Simulation summary

1. rhombohedral indium scandium zinc oxide (InScZnO<sub>4</sub>) (R3m), +2% (0001) biaxial strain, out-of-plane dimension fixed: PBEsol electron effective mass m* 0.25 m_e
2. C3H9BrSn (P21/m): rVV10 (remark: doubtful) electron effective mass m* 0.58 m_e
3. half-Heusler TiPtGe: r2SCAN electron effective mass m* 0.57 m_e
4. tetragonal lithium yttrium oxide (LiYO<sub>2</sub>) (P4/nmm), keeping the LiBiO<sub>2</sub> lattice: TPSS electron effective mass m* 0.60 m_e
5. monoclinic hafnium chloride (HfCl<sub>4</sub>) (P2/c), +2% (001) biaxial strain, out-of-plane dimension fixed: SCAN electron effective mass m* 2.81 m_e
6. C5FeO5 (C2/c), at 6 GPa: mTASK electron effective mass m* 3.23 m_e
7. monoclinic AsS<sub>2</sub> (C2/m), +1% [010] uniaxial strain: r²SCAN+D3(BJ) electron effective mass m* 0.60 m_e
8. In2Ga3P4Sb (Cm): PBEsol electron effective mass m* 0.06 m_e
9. tetragonal Na<sub>2</sub>LiSbS<sub>4</sub> (I-4), keeping the Na<sub>2</sub>LiSbSe<sub>4</sub> lattice: PBEsol (remark: doubtful) electron effective mass m* 0.41 m_e
10. C24H16F4I2N2 (P-1), +2.4% uniaxial strain along [010]: r²SCAN+D3(BJ) (remark: doubtful) electron effective mass m* 5.90 m_e
11. MgBeSi2As4 (I-4): mBEEF electron effective mass m* 0.38 m_e
12. GaAlSb2 (R3m): r2SCAN electron effective mass m* 0.06 m_e
13. orthorhombic magnesium cadmium selenide (MgCdSe<sub>2</sub>) (Amm2): PBEsol electron effective mass m* 0.16 m_e
14. tetragonal BaSnZrTiO<sub>6</sub> (P4mm): PBEsol (remark: doubtful) electron effective mass m* 0.80 m_e
15. rhombohedral SiNH<sub>6</sub>F (R3m): rev-vdW-DF2 electron effective mass m* 0.62 m_e
16. monoclinic C<sub>4</sub>H<sub>8</sub>N<sub>2</sub>S<sub>2</sub> (C2/c), pressurized to 6 GPa: HISS electron effective mass m* 1.46 m_e